First-principles data

When Ga on Al's site next to Li on Al's site in wurtzite AlN (P63mc) (charge +1, spin 3/2, about Cs symmetry, nucleus: Al with 4 N at 1.87 to 1.89 Å, 3.81 Å from the atom with the most spin, mean of 2 alike) is calculated with PBEsol on HSE06 geometries (remark: the isotropic part lacks core polarization), the isotropic component of the aluminum-27 hyperfine interaction is -6.91 MHz and the axial part b of the aluminum-27 hyperfine interaction (A∥ = A_iso + 2b) is 0.42 MHz.
We ran r2SCAN on HSE06 geometries on the complex formed by Al-site Ga and Al-site Ge (GaAl–GeAl) in alpha-Al₂O₃ (charge 0, spin 1/2, about C3 symmetry, nucleus: Al with 6 O at 1.84 to 1.98 Å, 2.85 Å from the atom with the most spin, mean of 3 alike) (remark: this charge is never the stable one; the isotropic part lacks core polarization) and found that its isotropic component of the aluminum-27 hyperfine interaction is -4.18 MHz and its axial part b of the aluminum-27 hyperfine interaction (A∥ = A_iso + 2b) is 0.45 MHz.